{"formula": "4H-SiC", "case": "Cl-F pair (Cl_C–F_i), 4H polytype, charge +1, spin 1/2, on the hexagonal site of C, about C1 symmetry, nucleus: Si with 3 C at 1.83 to 1.84 Å, 1 Cl at 2.55 Å and 1 Si at 2.63 Å, with the most spin", "xc": "DD-PBE0 on HSE06 geometries", "Voronoi spin population of the atom [electrons]": 0.290}